First-principles data

Within DFT-r2SCAN, Ca2CuCoN2 (Pmmm, no. 47) is found to have an electron density-of-states effective mass of 1.0 mₑ, a conduction band effective density of states Nc at 300 K of 2.6e+19 cm^-3, an E(next same-spin CB) − E(lowest CB) of 0.01 eV, an effective hole mass of 1.6 mₑ, a mdh* of 4.0 mₑ and a Nv at 300 K of 2e+20 cm^-3.
CeCmCl5 (P21/m, no. 11) was studied in r2SCAN+U, where its electron density-of-states effective mass equals 11 mₑ, its conduction band effective density of states Nc at 300 K equals 9.5e+20 cm^-3, its E(next same-spin CB) − E(lowest CB) equals 0.04 eV, its effective hole mass equals 4.7 mₑ, its mdh* equals 4.5 mₑ and its Nv at 300 K equals 2.4e+20 cm^-3.